Crystal, Symmetry, Case, Method, Remark, CBM effective mass [m0], experiment
InS, R-3m, -, r²SCAN+D3(BJ), -, 0.18, "InS (orthorhombic, Pnnm): electron mass 0.4 m_e"
SiBiTe3, R-3, "sheet, 1L", rVV10, -, 0.12, -
Cs3SbTe3, R3m, -, WC, -, 0.49, -
Ga2TeS, P63mc, -, SCAN+rVV10, -, 0.19, -
CdZnSiGeAs4, I-4, -, DFT-r2SCAN, -, 0.06, -
NaAgTeI6, R3, -, r²SCAN+rVV10, -, 2.55, -
SbSeCl, R-3m, -, PBEsol+D3(BJ), -, 0.24, -
Fr2TeS2, Cmc21, -, TASK, -, 0.67, -
Cs2K2OsO4, C2/m, -, AM05, doubtful: the gap is so narrow that the bands may be inverted, 1.89, -
Zn4SiGe3O12, R3, -, DFT-PBEsol, -, 0.25, -
HgTeCl, P-1, "sheet, 3 layers thick", DFT (LDA), -, 0.18, -
In2Ga2BAs5, Cm, -, DFT-r2SCAN, -, 0.24, -
MgBe2Te3, Cc, -, DFT-PBEsol, -, 0.36, -
CaTlI3, P21/m, "sheet, 1L", vdW-DF-cx, doubtful, 1.05, -
BaSrBi4O12, C2/m, -, vdW-DF3-opt1, -, 0.40, -
Ba2CdP2, Ibam, -, DFT-PBEsol, -, 0.41, -